Simulation summary

With r2SCAN+rVV10, we obtain for Br5Cs2F (space group P4mm) a density of 3.64 g/cm³ and a cohesive energy of 2.47 eV/atom. Calculations on SrHF (space group P4/nmm) with r2SCAN meta-GGA yield a density of 4.18 g/cm³ and a cohesive energy of 4.05 eV/atom. With r2SCAN meta-GGA, we obtain for AgAsYb (space group P-62m) a density of 9.44 g/cm³, an energy above competing phases of 30 meV/atom, a cohesive energy of 3.50 eV/atom and a states at Fermi level of 0.05 per eV per atom. Calculations on cubic FeSbV with DFT (PBEsol) yield a density of 8.11 g/cm³. Calculations on Mg2CdMoO6 (space group R3) with BEEF-vdW yield a density of 5.04 g/cm³. With DFT (PBE), we obtain for Ba2ZnAlGe2 (space group P-6m2) a density of 4.98 g/cm³, an energy above competing phases of 3 meV/atom, a cohesive energy of 3.12 eV/atom and a states at Fermi level of 0.49 per eV per atom. Measurements on AgS3Ta (phase not stated) find a density of 6.82 g/cm³ (orthorhombic, layered). Calculations on AgS3Ta (space group Cmcm) with r2SCAN+rVV10 yield a density of 6.97 g/cm³, an energy above competing phases of -31 meV/atom and a cohesive energy of 4.96 eV/atom. Calculations on AgBiO2 (space group R-3m) with r2SCAN meta-GGA yield a density of 7.87 g/cm³. With DFT (PBEsol), we obtain for Cu3Sb (space group Cmcm) a density of 8.90 g/cm³ and a states at Fermi level of 0.34 per eV per atom. With r2SCAN+rVV10, we obtain for ordered BaMgSe0.5S1.5 (space group C2/m) a density of 3.84 g/cm³ and a cohesive energy of 4.51 eV/atom. With r2SCAN meta-GGA, we obtain for C4MgO4 (space group C2/m) a density of 2.31 g/cm³ and a cohesive energy of 5.91 eV/atom. Calculations on SbZr3 (space group I-4) with r2SCAN meta-GGA yield a density of 7.07 g/cm³, an energy above competing phases of -18 meV/atom, a cohesive energy of 5.48 eV/atom and a states at Fermi level of 0.60 per eV per atom.